## ZrNi₂Ge₃(001) surface (space group I4/mmm), slab thickness = 11.9 Å
rev-vdW-DF2 results
remark: doubtful: it includes the strain energy of another functional's geometry
surface energy: 1.3 J/m2

## Au₂Cu₂Sn₃Bi(11-20) surface (space group P3m1), slab thickness = 10.7 Å
DFT-PBEsol results
surface energy: 0.8 J/m2

## CaAuZn3 (space group I4mm), (100) surface, 8.1 Å film
WC results
remark: doubtful: it includes the strain energy of another functional's geometry
surface energy: 1.3 J/m2

## Pd2Au3Sn2 (space group C2/m), (100) surface, 13.8 Å film
PET-OMat-S (machine-learned potential) results
surface energy: 0.8 J/m2

## RuCuGa₂(110) surface (space group P4/mmm), slab thickness = 4.4 Å
DFT-PBEsol results
surface energy: 1.4 J/m2

## ZrPtIn(110) surface (space group F-43m), slab thickness = 11.2 Å
DFT-PBEsol results
surface energy: 1.5 J/m2

## Ir₂CoGe₄(001) surface (space group C2/m), slab thickness = 11.1 Å
hybrid DFT (HSE06) results
remark: doubtful: it includes the strain energy of another functional's geometry
surface energy: 1.5 J/m2

## MgTe₂(010) surface (space group Pnnm), slab thickness = 14.1 Å
HISS+SOC results
remark: doubtful: it includes the strain energy of another functional's geometry
surface energy: 0.3 J/m2